We ran harmonic transition-state theory on r²SCAN+rVV10//rev-vdW-DF2 on the reaction MoCp2Cl2* → MoCp2Cl* + Cl* on Mo(110) precovered with 1.7 (Cp) per nm² (A = 1.75 nm²) (remark: the same calculation in rev-vdW-DF2 missed its lab check on clean surfaces' barriers; an adsorbed state may be short-lived; the path may rise further; only an estimate, as no saddle converged; may be too fast, as any rise to the separated fragments isn't counted; further bonds break past the saddle) and found that its log10 of the forward rate coefficient in s⁻¹ at 200 °C is 6.8, its log10 of the forward rate coefficient in s⁻¹ at 300 °C is 7.8 and its log10 of the forward rate coefficient in s⁻¹ at 400 °C is 8.6.

When the reaction CHOH* → CH* + OH* on Mo/Si-terminated tetragonal MoSi2(110) is calculated with harmonic transition-state theory on r²SCAN+rVV10//rev-vdW-DF2 (remark: the same calculation in rev-vdW-DF2 missed its lab check on barriers), the log10 of the forward rate coefficient in s⁻¹ at 200 °C is 12.1, the log10 of the forward rate coefficient in s⁻¹ at 300 °C is 12.3, the log10 of the forward rate coefficient in s⁻¹ at 400 °C is 12.5 and the log10 of the reverse reaction rate per site in s⁻¹ at unit coverages and 300 °C is -7.2.

We ran harmonic transition-state theory on RPBE//rev-vdW-DF2 on CH₃CHO* → CH₃CO* + H* on Al/Ru-terminated RuAl(110) and found that its log10 of the forward rate coefficient in s⁻¹ at 200 °C is 13.0, its log10 of the forward rate coefficient in s⁻¹ at 300 °C is 13.0, its log10 of the forward rate coefficient in s⁻¹ at 400 °C is 13.0, its log10 of the reverse reaction rate per site in s⁻¹ at unit coverages and 300 °C is 7.2 and its log₁₀ of the surface reaction probability per collision from the gas phase at 300 °C is -0.4.

When HI* → H* + I* on F-precovered Ru(0001) (11.8 F/nm²) (A = 1.02 nm²) is calculated with harmonic transition-state theory on r²SCAN+rVV10//rev-vdW-DF2 (remark: the same calculation in rev-vdW-DF2 missed its lab check on clean surfaces' barriers), the log10 of the forward rate coefficient in s⁻¹ at 200 °C is 7.3, the log10 of the forward rate coefficient in s⁻¹ at 300 °C is 8.3, the log10 of the forward rate coefficient in s⁻¹ at 400 °C is 9.0 and the log10 of the reverse reaction rate per site in s⁻¹ at unit coverages and 300 °C is 3.2.

When the dissociation of adsorbed NiI into adsorbed Ni and I on Al-terminated Ni₂Al₃(101̄1) is calculated with harmonic transition-state theory on optB88-vdW//rev-vdW-DF2 (remark: the same calculation in rev-vdW-DF2 missed its lab check on barriers), the log10 of the forward rate coefficient in s⁻¹ at 200 °C is 8.4, the log10 of the forward rate coefficient in s⁻¹ at 300 °C is 9.0, the log10 of the forward rate coefficient in s⁻¹ at 400 °C is 9.5 and the log10 of the reverse reaction rate per site in s⁻¹ at unit coverages and 300 °C is 11.1.

When the reaction SiH₄* + F* → SiH₃* + HF* on Si-terminated tetragonal WSi₂(112) precovered with 16.9 F per nm² (A = 1.24 nm²) is calculated with harmonic transition-state theory on optB88-vdW//rev-vdW-DF2 (remark: the same calculation in rev-vdW-DF2 missed its lab check on clean surfaces' barriers; the surface itself rearranges; the layer rearranges into a lower form than its reference; the layer has a lower arrangement that the search missed; the layer rearranges into a higher form than its reference, and a lower one may exist; may include a further rebuilding of the surface), the log10 of the forward rate constant in site⁻¹ s⁻¹ at 200 °C and unit coverages is -15.5, the log10 of the forward rate constant in site⁻¹ s⁻¹ at 300 °C and unit coverages is -10.9 and the log10 of the forward rate constant in site⁻¹ s⁻¹ at 400 °C and unit coverages is -7.6.

We ran harmonic transition-state theory on rev-vdW-DF2 on the Ir(100) surface reaction cyclo[CH₂CH₂CH₂CHCH₂CH₂CHCH]* → 1,5-cyclooctadiene* + H* (cod: 1,5-cyclooctadiene) (remark: this method missed its lab check on barriers) and found that its log10 of the forward rate coefficient in s⁻¹ at 200 °C is 9.5, its log10 of the forward rate coefficient in s⁻¹ at 300 °C is 10.2, its log10 of the forward rate coefficient in s⁻¹ at 400 °C is 10.7 and its log10 of the reverse reaction rate per site in s⁻¹ at unit coverages and 300 °C is 3.9.

We ran harmonic transition-state theory on rev-vdW-DF2 on the reaction cyclo[C(CH3)CH(SiI2)CHCHCH]* → cyclo[C(CH3)CH(SiI)CHCHCH]* + I* on Sc/Si-terminated ScSi(010) (axes c < a < b) (remark: this method missed its lab check on barriers) and found that its log10 of the forward rate coefficient in s⁻¹ at 200 °C is 11.4, its log10 of the forward rate coefficient in s⁻¹ at 300 °C is 11.7 and its log10 of the forward rate coefficient in s⁻¹ at 400 °C is 11.9.

We ran harmonic transition-state theory on r²SCAN+rVV10//rev-vdW-DF2 on the reaction Cu(hfac)(cod)* → Cu(CF3C(O)CC(CF3)O)(cod)* + H* on Al-terminated θ-CuAl2(001) precovered with 21.9 Cu per nm² (1.83 nm² cell, cod: 1,5-cyclooctadiene, hfac: hexafluoroacetylacetonate) (remark: the same calculation in rev-vdW-DF2 missed its lab check on clean surfaces' barriers; the surface itself rearranges; the layer rearranges into a lower form than its reference; an adsorbed state may be short-lived; it may split as it lands; the barrier may be far too high, as the path may not begin at the reactant's lowest pose; counts from the reactant's rearranged layer; the top may be too high, as its layer is in a higher form than the reactant's; the layer is metastable; may be too fast, as any rise to the separated fragments isn't counted) and found that its log10 of the forward rate coefficient in s⁻¹ at 200 °C is -0.1, its log10 of the forward rate coefficient in s⁻¹ at 300 °C is 2.0 and its log10 of the forward rate coefficient in s⁻¹ at 400 °C is 3.5.

When SiF₃* → SiF₂* + F* on Rh(100) is calculated with harmonic transition-state theory on optB88-vdW//rev-vdW-DF2 (remark: the same calculation in rev-vdW-DF2 missed its lab check on barriers), the log10 of the forward rate coefficient in s⁻¹ at 200 °C is 0.3, the log10 of the forward rate coefficient in s⁻¹ at 300 °C is 2.4, the log10 of the forward rate coefficient in s⁻¹ at 400 °C is 3.9 and the log10 of the reverse reaction rate per site in s⁻¹ at unit coverages and 300 °C is 8.7.

When the reaction AlClF* → AlCl* + F* on Al-terminated D023-ZrAl₃(110) is calculated with harmonic transition-state theory on RPBE//rev-vdW-DF2, the log10 of the forward rate coefficient in s⁻¹ at 200 °C is 8.2, the log10 of the forward rate coefficient in s⁻¹ at 300 °C is 9.1, the log10 of the forward rate coefficient in s⁻¹ at 400 °C is 9.7 and the log10 of the reverse reaction rate per site in s⁻¹ at unit coverages and 300 °C is 11.0.

We ran harmonic transition-state theory on RPBE//rev-vdW-DF2 on the formation of Al(CH₃)₂* and Cl* from Al(CH₃)₂Cl* on the Al/Co-terminated CoAl(110) slab with CH₂CHCH₂ preadsorbed at a surface density of 3.3 nm⁻² (A = 0.91 nm²) (remark: the barrier may be too high, as the path starts above the reactants' lowest state; the layer rearranges into a higher form than its reference, and a lower one may exist; no saddle, and the path may rise further; may be too fast, as any rise to the separated fragments isn't counted; the reactant is unbound in this method, so this means little) and found that its log10 of the forward rate coefficient in s⁻¹ at 200 °C is 6.5, its log10 of the forward rate coefficient in s⁻¹ at 300 °C is 7.5 and its log10 of the forward rate coefficient in s⁻¹ at 400 °C is 8.2.

We ran harmonic transition-state theory on RPBE//rev-vdW-DF2 on the decomposition of Al(C₂H₅)₃* to Al(C₂H₅)₂* + C₂H₅* on PF₃-covered Al/Ni-terminated NiAl(110) at 2.1 PF₃/nm² (A = 0.94 nm²) (remark: may be too fast, as any rise to the separated fragments isn't counted; the reactant is unbound in this method, so this means little) and found that its log10 of the forward rate coefficient in s⁻¹ at 200 °C is 12.2, its log10 of the forward rate coefficient in s⁻¹ at 300 °C is 12.3 and its log10 of the forward rate coefficient in s⁻¹ at 400 °C is 12.4.

When the dissociation of adsorbed COH into adsorbed CO and adsorbed H on the Si-terminated (021) surface of ZrSi₂ (c < a < b setting) is calculated with harmonic transition-state theory on rev-vdW-DF2 (remark: this method missed its lab check on barriers), the log10 of the forward rate coefficient in s⁻¹ at 200 °C is 8.7, the log10 of the forward rate coefficient in s⁻¹ at 300 °C is 9.4, the log10 of the forward rate coefficient in s⁻¹ at 400 °C is 9.8 and the log10 of the reverse reaction rate per site in s⁻¹ at unit coverages and 300 °C is 0.8.

When Si₂Cl₆* → SiCl₂SiCl₃* + Cl* on a CoSi(100) slab (Co/Si-terminated) with a preadsorbed Cl coverage of 6.8 nm⁻² (A = 1.17 nm²) is calculated with harmonic transition-state theory on r²SCAN+rVV10//rev-vdW-DF2 (remark: the same calculation in rev-vdW-DF2 missed its lab check on clean surfaces' barriers; the slab's lower magnetic state isn't used; may be too fast, as any rise to the separated fragments isn't counted), the log10 of the forward rate coefficient in s⁻¹ at 200 °C is -15.0, the log10 of the forward rate coefficient in s⁻¹ at 300 °C is -10.5, the log10 of the forward rate coefficient in s⁻¹ at 400 °C is -7.3 and the log10(s_r) at 300 °C, with s_r the reactive sticking coefficient without blocking by the layer is -23.4.

We ran harmonic transition-state theory on rev-vdW-DF2 on CH₃NHC* → CH₂NHC* + H* on Co/Si-terminated CoSi₂(110) (remark: this method missed its lab check on barriers) and found that its log10 of the forward rate coefficient in s⁻¹ at 200 °C is 0.4, its log10 of the forward rate coefficient in s⁻¹ at 300 °C is 2.4, its log10 of the forward rate coefficient in s⁻¹ at 400 °C is 3.8 and its log10 of the reverse reaction rate per site in s⁻¹ at unit coverages and 300 °C is 5.2.

When the reaction Si3H8* → SiH3SiHSiH3* + H* on Ru/Si-terminated CsCl-type RuSi(110) precovered with 6.2 CO per nm² (0.97 nm² cell) is calculated with harmonic transition-state theory on optB88-vdW//rev-vdW-DF2 (remark: the same calculation in rev-vdW-DF2 missed its lab check on clean surfaces' barriers; it may split as it lands; the barrier may be too high, as the path starts above the reactants' lowest state), the log10 of the forward rate coefficient in s⁻¹ at 200 °C is 4.3, the log10 of the forward rate coefficient in s⁻¹ at 300 °C is 5.8 and the log10 of the forward rate coefficient in s⁻¹ at 400 °C is 6.9.

We ran harmonic transition-state theory on optB88-vdW//rev-vdW-DF2 on the reaction CH2CH2I* → CH2CHI* + H* on Pt(111) (remark: the same calculation in rev-vdW-DF2 missed its lab check on barriers) and found that its log10 of the forward rate coefficient in s⁻¹ at 200 °C is 2.7, its log10 of the forward rate coefficient in s⁻¹ at 300 °C is 4.5, its log10 of the forward rate coefficient in s⁻¹ at 400 °C is 5.8 and its log10 of the reverse reaction rate per site in s⁻¹ at unit coverages and 300 °C is 2.3.

We ran harmonic transition-state theory on optB88-vdW//rev-vdW-DF2 on the reaction Ni(CH2CHCH2)(Cp)* → Ni(Cp)* + CH2CHCH2* on Ni-terminated δ-Ni2Si(100) (axes b < a < c) precovered with 5.7 CH3 per nm² (1.05 nm² cell) (remark: the same calculation in rev-vdW-DF2 missed its lab check on clean surfaces' barriers; the layer rearranges into a higher form than its reference, and a lower one may exist; may be too fast, as any rise to the separated fragments isn't counted) and found that its log10 of the forward rate coefficient in s⁻¹ at 200 °C is 0.0, its log10 of the forward rate coefficient in s⁻¹ at 300 °C is 2.2, its log10 of the forward rate coefficient in s⁻¹ at 400 °C is 3.7 and its log10(s_r) at 300 °C, with s_r the reactive sticking coefficient without blocking by the layer is -8.1.

We ran harmonic transition-state theory on rev-vdW-DF2 on the reaction HI* → H* + I* on Al/Ir-terminated IrAl(110) precovered with 4.9 I per nm² (A = 1.02 nm²) (remark: this method missed its lab check on clean surfaces' barriers) and found that its log10 of the forward rate coefficient in s⁻¹ at 200 °C is 11.8, its log10 of the forward rate coefficient in s⁻¹ at 300 °C is 12.0, its log10 of the forward rate coefficient in s⁻¹ at 400 °C is 12.2 and its log10 of the reverse reaction rate per site in s⁻¹ at unit coverages and 300 °C is 3.5.

When breakdown of SiClN(CH₃)₂ already adsorbed on Si/Ti-terminated Ti₅Si₃(0001) into N(CH₃)₂* and SiCl* is calculated with harmonic transition-state theory on r²SCAN+rVV10//rev-vdW-DF2 (remark: the same calculation in rev-vdW-DF2 missed its lab check on barriers; run without spin, with rev-vdW-DF2's change with spin added; the program warned about an electronic state), the log10 of the forward rate coefficient in s⁻¹ at 200 °C is -0.7, the log10 of the forward rate coefficient in s⁻¹ at 300 °C is 1.9, the log10 of the forward rate coefficient in s⁻¹ at 400 °C is 3.7 and the log10 of the reverse reaction rate per site in s⁻¹ at unit coverages and 300 °C is 3.1.

When hydrogen loss from adsorbed SiH₂CH₃ (SiH₂CH₃* → SiHCH₃* + H*) on the Ni/Si-terminated NiSi(010) slab with bulk axes b < a < c is calculated with harmonic transition-state theory on r²SCAN+rVV10//rev-vdW-DF2 (remark: the same calculation in rev-vdW-DF2 missed its lab check on barriers; a bond is so stretched that an adsorbate may be little more than its pieces; the path may not begin at the reactant's pose; no saddle, as the path falls straight to the products), the log10 of the forward rate coefficient in s⁻¹ at 200 °C is 12.3, the log10 of the forward rate coefficient in s⁻¹ at 300 °C is 12.4 and the log10 of the forward rate coefficient in s⁻¹ at 400 °C is 12.5.

We ran harmonic transition-state theory on RPBE//rev-vdW-DF2 on the reaction ScCp3* → ScCp2* + (Cp)* on Al/Sc-terminated Al3Sc(111) precovered with 10.3 Sc per nm² (A = 2.03 nm²) (remark: an adsorbed state may be short-lived; it may split as it lands; the program warned about an electronic state; only an estimate, as no saddle converged; may be too fast, as any rise to the separated fragments isn't counted) and found that its log10 of the forward rate coefficient in s⁻¹ at 200 °C is 12.9, its log10 of the forward rate coefficient in s⁻¹ at 300 °C is 13.0 and its log10 of the forward rate coefficient in s⁻¹ at 400 °C is 13.1.

When the reaction Hf(MeCp)* → Hf(cyclo[C(CH2)CHCHCHCH])* + H* on Hf/N-terminated HfN(100) is calculated with harmonic transition-state theory on r²SCAN+rVV10//rev-vdW-DF2 (remark: the same calculation in rev-vdW-DF2 missed its lab check on barriers; the barrier may be too low, as DFT didn't follow the whole path), the log10 of the forward rate coefficient in s⁻¹ at 200 °C is 4.3, the log10 of the forward rate coefficient in s⁻¹ at 300 °C is 5.7, the log10 of the forward rate coefficient in s⁻¹ at 400 °C is 6.8 and the log10 of the reverse reaction rate per site in s⁻¹ at unit coverages and 300 °C is 0.7.

We ran harmonic transition-state theory on r²SCAN+rVV10//rev-vdW-DF2 on the reaction Ti(CH3CH(CH3)OH)(NH2)* → Ti(NH2)* + CH3CH(CH3)OH* on N/Ti-terminated TiN(100) (remark: the same calculation in rev-vdW-DF2 missed its lab check on barriers; only an estimate, as no saddle converged) and found that its log10 of the forward rate coefficient in s⁻¹ at 200 °C is 7.2, its log10 of the forward rate coefficient in s⁻¹ at 300 °C is 8.2 and its log10 of the forward rate coefficient in s⁻¹ at 400 °C is 8.8.

We ran harmonic transition-state theory on optB88-vdW//rev-vdW-DF2 on the reaction Mo((CH3)3CN)(N(CH3)2)2* → Mo((CH3)3CN)(N(CH3)2)* + N(CH3)2* on Si-terminated Mo5Si3(110) (remark: the same calculation in rev-vdW-DF2 missed its lab check on barriers; the barrier may be too low, as DFT didn't follow the whole path) and found that its log10 of the forward rate coefficient in s⁻¹ at 200 °C is 12.6, its log10 of the forward rate coefficient in s⁻¹ at 300 °C is 12.6 and its log10 of the forward rate coefficient in s⁻¹ at 400 °C is 12.7.

When SiHF(ads) → SiF(ads) + H(ads) on HfSi(210) (Si termination, b < c < a setting) is calculated with harmonic transition-state theory on r²SCAN+rVV10//rev-vdW-DF2 (remark: the same calculation in rev-vdW-DF2 missed its lab check on barriers), the log10 of the forward rate coefficient in s⁻¹ at 200 °C is 7.5, the log10 of the forward rate coefficient in s⁻¹ at 300 °C is 8.6, the log10 of the forward rate coefficient in s⁻¹ at 400 °C is 9.3 and the log10 of the reverse reaction rate per site in s⁻¹ at unit coverages and 300 °C is 11.9.

When the reaction Ti(CH3)2Cp2* → Ti(CH2)(CH3)Cp2* + H* on Si-terminated C54-TiSi2(111) precovered with 8.8 Cl per nm² (1.82 nm² cell) is calculated with harmonic transition-state theory on rev-vdW-DF2 (remark: this method missed its lab check on clean surfaces' barriers; the surface itself rearranges; the layer rearranges into a lower form than its reference; the barrier may be far too high, as the path may not begin at the reactant's lowest pose; counts from the reactant's rearranged layer; the top may be too high, as its layer is in a higher form than the reactant's; may include a further rebuilding of the surface; only an estimate, as no saddle converged; may be too fast, as any rise to the separated fragments isn't counted), the log10 of the forward rate coefficient in s⁻¹ at 200 °C is -16.9, the log10 of the forward rate coefficient in s⁻¹ at 300 °C is -11.5 and the log10 of the forward rate coefficient in s⁻¹ at 400 °C is -7.7.

We ran harmonic transition-state theory on optB88-vdW//rev-vdW-DF2 on the elementary step Mo(NH)I* → MoI* + NH* on the Mo/N termination of β-Mo₂N(001) (remark: the same calculation in rev-vdW-DF2 missed its lab check on barriers; the program warned about an electronic state; a lower path, on which other bonds change too, may exist) and found that its log10 of the forward rate coefficient in s⁻¹ at 200 °C is -0.9, its log10 of the forward rate coefficient in s⁻¹ at 300 °C is 1.5 and its log10 of the forward rate coefficient in s⁻¹ at 400 °C is 3.1.